{"compound": "Nb8Pd", "space_group": "Fmmm", "method": "HISS", "computed band gap [eV]": 0.0}
{"compound": "monoclinic BaFe2As4O14", "space_group": "C2/c", "method": "GGA-PBEsol", "remark": "not the ground state; doubtful", "hole mass (harmonic mean over directions) [m_e]": 3.902}
{"compound": "rhombohedral Zr5In2C3", "space_group": "R-3m", "method": "r2SCAN+SOC", "density of states within about 0.2 eV of the Fermi level [states/eV per atom]": 0.244}
{"compound": "hexagonal Ti4PbSiN2", "space_group": "P-6m2", "method": "r2SCAN+SOC", "volume [Å³/atom]": 14}